- clean (100) facet of the cubic polymorph of TaN (distorted structure), Cl atom (bonded to Ta of the surface) of reacted InCl3 (split into Cl2In (on Ta) and Cl (on Ta)), at a coverage of 0.65/nm²: r²SCAN+rVV10 (remark: the thin slab distorts; the surface is metastable, as it has a lower form; other products may be lower) interatomic distance of the Cl-Ta bond (adsorbate to substrate) 2.39 Å, height relative to the topmost heavy atom of the surface before adsorption 1.9 Å